Simulation summary

DFT (PBEsol) predicts that the polar Pca2₁ phase of ZrO₂ with 6.25 cat.% Pr and compensating vacancies on 1.56% of O sites (0 GPa, Zr₃₀Pr₂O₆₃ quasirandom supercell, single configuration, single domain, 1-axis on the long axis, 3-axis on the polarization vector as defined from cubic fluorite) (remark: not checked against measurements) has an elastic modulus C11 of 336 GPa, an elastic modulus C22 of 349 GPa, an elastic modulus C33 of 344 GPa, an elastic modulus C23 of 119 GPa, an elastic modulus C13 of 109 GPa and an elastic modulus C12 of 136 GPa. r2SCAN meta-GGA gives wurtzite-structure AlN containing 12.5 at.% zinc and 4.17 at.% tungsten relative to total cations (0 GPa, Al₄₀Zn₆W₂N₄₈ quasirandom supercell, single configuration, one polar domain) (remark: not checked against measurements) an elastic modulus C11 of 362 GPa, an elastic modulus C12 of 134 GPa, an elastic modulus C13 of 107 GPa, an elastic modulus C33 of 324 GPa and an elastic modulus C44 of 105 GPa. r²SCAN+rVV10 gives the polar Pca2₁ phase of ZrO₂ with 6.25 cat.% Sc and compensating vacancies on 1.56% of O sites ((111) film, -2% biaxial strain, Zr₃₀Sc₂O₆₃ SQS cell, single domain, axis 1 = long axis, axis 3 ∥ P (fluorite reference)) (remark: not checked against measurements) an elastic modulus C11 of 406 GPa, an elastic modulus C22 of 391 GPa, an elastic modulus C33 of 381 GPa, an elastic modulus C23 of 135 GPa, an elastic modulus C13 of 135 GPa and an elastic modulus C12 of 176 GPa. r²SCAN+rVV10 predicts that the polar Pca2₁ phase of HfO₂ with 12.5 cat.% Eu and compensating vacancies on 3.12% of O sites (0 GPa, Hf₂₈Eu₄O₆₂ quasirandom supercell, single configuration, single domain, 1-axis on the long axis, 3-axis on the polarization vector as defined from cubic fluorite) (remark: not checked against measurements) has an elastic modulus C11 of 335 GPa, an elastic modulus C22 of 378 GPa, an elastic modulus C33 of 380 GPa, an elastic modulus C23 of 133 GPa, an elastic modulus C13 of 115 GPa and an elastic modulus C12 of 148 GPa. DFT (PBEsol) gives wurtzite ZnO with Mg on 25% of the cation sites (stress-free, one quasi-random Zn36Mg12O48 cell, single domain) (remark: not checked against measurements) an elastic modulus C11 of 198 GPa, an elastic modulus C12 of 117 GPa, an elastic modulus C13 of 104 GPa, an elastic modulus C33 of 197 GPa and an elastic modulus C44 of 39 GPa. r²SCAN+rVV10 predicts that cation-deficient wurtzite AlN with 6.25% of cation sites vacant to compensate Ge on 18.8% of cation sites (0 GPa, Al₃₆Ge₉N₄₈ quasirandom supercell, single configuration, one polar domain) (remark: not checked against measurements) has an elastic modulus C11 of 357 GPa, an elastic modulus C12 of 122 GPa, an elastic modulus C13 of 95 GPa, an elastic modulus C33 of 340 GPa and an elastic modulus C44 of 106 GPa. r²SCAN+rVV10 predicts that Ce-doped polar orthorhombic ZrO₂ (Pca2₁) with Ce on 6.25% of cation sites ((111) film, +3% biaxial strain, Zr₃₀Ce₂O₆₄ SQS cell, single domain, axis 1 = long axis, axis 3 ∥ P (fluorite reference)) (remark: not checked against measurements) has an elastic modulus C11 of 228 GPa, an elastic modulus C22 of 343 GPa, an elastic modulus C33 of 350 GPa, an elastic modulus C23 of 100 GPa, an elastic modulus C13 of 53 GPa and an elastic modulus C12 of 69 GPa. DFT (PBEsol) gives the polar Pca2₁ phase of ZrO₂ with 9.38 cat.% Ca and compensating vacancies on 4.69% of O sites (0 GPa, Zr₂₉Ca₃O₆₁ quasirandom supercell, single configuration, single domain, 1-axis on the long axis, 3-axis on the polarization vector as defined from cubic fluorite) (remark: not checked against measurements; the polar phase is strongly distorted) an elastic modulus C11 of 308 GPa, an elastic modulus C22 of 346 GPa, an elastic modulus C33 of 350 GPa, an elastic modulus C23 of 123 GPa, an elastic modulus C13 of 104 GPa and an elastic modulus C12 of 121 GPa. r2SCAN meta-GGA predicts that cation-deficient wurtzite Al₀.₇₅Sc₀.₂₅N with 2.08% of cation sites vacant to compensate Zr on 6.25% of cation sites ((0001)-oriented film at -2% biaxial strain, single Al₃₂Sc₁₂Zr₃N₄₈ special quasirandom structure, monodomain) (remark: not checked against measurements) has an elastic modulus C11 of 319 GPa, an elastic modulus C12 of 167 GPa, an elastic modulus C13 of 129 GPa, an elastic modulus C33 of 247 GPa and an elastic modulus C44 of 91 GPa. r2SCAN meta-GGA predicts that wurtzite-structure AlN containing 25 at.% calcium and 25 at.% silicon relative to total cations (0 GPa, Al₂₄Ca₁₂Si₁₂N₄₈ quasirandom supercell, single configuration, one polar domain) (remark: not checked against measurements) has an elastic modulus C11 of 271 GPa, an elastic modulus C12 of 123 GPa, an elastic modulus C13 of 102 GPa, an elastic modulus C33 of 252 GPa and an elastic modulus C44 of 86 GPa. r2SCAN meta-GGA predicts that Ga-substituted wurtzite Al₀.₆₇Sc₀.₃₃N (16.7% cation-site substitution) (0 GPa, Al₂₄Sc₁₆Ga₈N₄₈ quasirandom supercell, single configuration, one polar domain) (remark: not checked against measurements) has an elastic modulus C11 of 305 GPa, an elastic modulus C12 of 146 GPa, an elastic modulus C13 of 128 GPa, an elastic modulus C33 of 220 GPa and an elastic modulus C44 of 96 GPa. DFT (PBEsol) predicts that the polar Pca2₁ phase of Hf₀.₅Zr₀.₅O₂ with 3.12 cat.% Sr and compensating vacancies on 1.56% of O sites ((001) film, +1% biaxial strain, Zr₁₆Hf₁₅SrO₆₃ SQS cell, single domain, axis 1 = long axis, axis 3 ∥ P (fluorite reference)) (remark: not checked against measurements) has an elastic modulus C11 of 315 GPa, an elastic modulus C22 of 355 GPa, an elastic modulus C33 of 345 GPa, an elastic modulus C23 of 113 GPa, an elastic modulus C13 of 97 GPa and an elastic modulus C12 of 115 GPa. DFT (PBEsol) predicts that wurtzite-structure AlN containing 8.33 at.% calcium and 8.33 at.% hafnium relative to total cations ((0001)-oriented film at -1% biaxial strain, single Al₄₀Ca₄Hf₄N₄₈ special quasirandom structure, monodomain) (remark: not checked against measurements) has an elastic modulus C11 of 321 GPa, an elastic modulus C12 of 145 GPa, an elastic modulus C13 of 118 GPa, an elastic modulus C33 of 289 GPa and an elastic modulus C44 of 88 GPa. r²SCAN+rVV10 predicts that In-substituted wurtzite Al₀.₇₅Sc₀.₂₅N (4.17% cation-site substitution) (0 GPa, Al₃₄Sc₁₂In₂N₄₈ quasirandom supercell, single configuration, one polar domain) (remark: not checked against measurements) has an elastic modulus C11 of 323 GPa, an elastic modulus C12 of 146 GPa, an elastic modulus C13 of 127 GPa, an elastic modulus C33 of 254 GPa and an elastic modulus C44 of 101 GPa. r²SCAN+rVV10 gives polar orthorhombic (Pca21) HfO2 with Al on 6.25% of the cation sites, Y on 6.25% of the cation sites and compensating vacancies on 3.12% of the O sites (stress-free, one quasi-random Hf28Al2Y2O62 cell, single domain, axis 1 the long one and 3 along the polarization as counted from fluorite) (remark: not checked against measurements; the polar phase is strongly distorted) an elastic modulus C11 of 298 GPa, an elastic modulus C22 of 409 GPa, an elastic modulus C33 of 401 GPa, an elastic modulus C23 of 131 GPa, an elastic modulus C13 of 89 GPa and an elastic modulus C12 of 120 GPa. DFT (PBEsol) predicts that polar orthorhombic (Pca21) HfO2 with Ba on 3.12% of the cation sites and compensating vacancies on 1.56% of the O sites ((111) film at +1% biaxial strain, one quasi-random Hf31BaO63 cell, single domain, axis 1 the long one and 3 along the polarization as counted from fluorite) (remark: not checked against measurements) has an elastic modulus C11 of 337 GPa, an elastic modulus C22 of 356 GPa, an elastic modulus C33 of 360 GPa, an elastic modulus C23 of 115 GPa, an elastic modulus C13 of 98 GPa and an elastic modulus C12 of 124 GPa.